DFT results

Compound; Symmetry; System; Method; Remark; Result; measured
LiMg3Ti2B12; P6mm; -; DFT (r2SCAN); -; compression modulus 159 GPa; -
Cs2SrVO4; P21/m; -; r2SCAN+U; -; "shear modulus of elasticity 14 GPa; Young's modulus (Y) 38 GPa"; -
RhSi2; Fm-3m; start: r²SCAN; G0W0 from r2SCAN; -; "G0W0 electron lifetime at 2 eV 16.1 fs; inelastic mean free path (IMFP) of 2 eV electrons from G₀W₀ 9.8 nm; G0W0 quasiparticle lifetime of holes 2 eV below the Fermi level 7.8 fs; inelastic mean free path (IMFP) of 2 eV holes from G₀W₀ 4.5 nm; inelastic mean free path (IMFP) of 5 eV electrons from G₀W₀ 2.2 nm"; -
(001) SnInS2 surface; P4/mmm; -; r2SCAN+rVV10; -; surface energy σ 0.15 J/m²; -
hafnium oxysulfide (HfOS); P213; -; r2SCAN+rVV10; -; compression modulus 156 GPa; -
Ta3B2N; Cmmm; -; DFT (r2SCAN); -; E_f -0.87 eV/atom; -
Cu5Ca; P6/mmm; -; phonons alone in PBEsol, at 300 K; -; electron mean free path λ (300 K) 18.7 nm; -
NbGaBa2N4; Cmc21; -; hybrid DFT (HSE06); -; volume 17.9 Å³ per atom; -
GaSc2Si; Amm2; -; DFT (r2SCAN); -; E_f -0.79 eV/atom; -
(SF3)(BF4); Pnma; (101) surface; r2SCAN+rVV10; -; ionization potential (IP) 8.93 eV; -
IrRu3Sn6LaTe6; R-3; -; DFT (r2SCAN); -; compression modulus 89 GPa; -
3R-tantalum disulfide; R3m; -; DFT (r2SCAN); -; "lowest plasma energy ħω_p over all polarisations 0.55 eV; ωp,mid/ωp,max (principal values) 1; solar absorptivity of a planar surface 70 %; visible light transmittance of a film 10 nm thick 72 %; plasmonic quality factor −ε1/ε2 at 633 nm 0.00; R(633 nm) 22 %"; -
Ti2MgBi2PbO9; P3c1; -; hybrid DFT (HSE06); -; calculated band gap 4.10 eV; -
ZnHgO2; I-42d; -; r2SCAN+rVV10; -; E_f -0.96 eV/atom; -
TiTa4MoAs6; P-6m2; -; DFT (r2SCAN); -; magnetization M 0.00 Bohr magnetons per atom; -
TaHfC2; R-3m; -; DFT (r2SCAN); -; "Fermi velocity (RMS average) 8.30 10⁵ m/s; plasma frequency for light polarized along a 6.30 eV; plasma frequency along the b axis 6.30 eV; ħω_p,c 6.67 eV"; -
Zn2NiBa16Si29; Pmm2; wavelength: 633, thickness: 10; r2SCAN+rVV10, for the best-conducting or the mean polarisation; above a zero of ε1 at 2.14 eV that is too damped to count; lowest plasmon energy for the most conductive or the average polarisation 11.80 eV; -
Co3Cu3S8; R-3m; -; phonons alone in r2SCAN, at 300 K; -; electron MFP at 300 K from r²SCAN 3.3 nm; -
Co3Mn2VGe3; Amm2; -; DFT (r2SCAN); -; "maximum local magnetic moment 3.58 μB; saturation magnetization 1.25 T; abs((N_↑ − N_↓)/(N_↑ + N_↓)) at EF 5 %; min(E_non-FM) − EFM 92 meV per magnetic atom"; -
silicon carbide (SiC); R-3; -; DFT (r2SCAN); -; E_f 0.12 eV/atom; SiC (β, cubic, F-43m): formation enthalpy = -65.3 kJ/mol, or -0.338 eV/atom (298 K)
α-lead dioxide; -; -; DFT (r2SCAN); -; "shear modulus of elasticity 46 GPa; Young's modulus (Y) 123 GPa"; -
Pb3Ce4Zr3O20; Pmm2; -; hybrid DFT (HSE06); -; magnetization M 0.00 Bohr magnetons per atom; -
AlBe2Si3O5N3; Pm; -; hybrid DFT (HSE06); -; calculated band gap 5.12 eV; -
MgBi2O; Pmna; -; DFT (r2SCAN); -; "crystal density 8.58 g/cm³; decomposition energy ΔEd (compound minus competing phases) 218 meV per atom; crystal binding energy relative to isolated atoms 3.55 eV/atom; DOS at EF 0.11 per eV per atom"; -